DFT results

O<sub>N</sub>-C<sub>N</sub> in 2H-AlN (charge -1, spin 1/2, about Cs symmetry, nucleus: Al with 4 N at 1.89 to 1.93 Å, 2.94 Å from the atom with the most spin) was studied in HSE06 (remark: this charge is never the stable one; the isotropic part lacks core polarization), where its principal ²⁷Al hyperfine coupling of smallest magnitude equals -3.54 MHz, its intermediate-magnitude principal component of A(²⁷Al) equals -12.9 MHz and its aluminum-27 A-tensor principal value with the largest magnitude equals -13.1 MHz.
Within HSE06, the point defect Mo<sub>i</sub> in sapphire (Al<sub>2</sub>O<sub>3</sub>) (charge +1, spin 1/2, about Ci symmetry, nucleus: Al with 6 O at 1.84 to 1.98 Å, 3.69 Å from the atom with the most spin, mean of 2 alike) (remark: the isotropic part lacks core polarization) is found to have a principal ²⁷Al hyperfine coupling of smallest magnitude of 2.55 MHz, an intermediate-magnitude principal component of A(²⁷Al) of 2.62 MHz and an aluminum-27 A-tensor principal value with the largest magnitude of 4.23 MHz.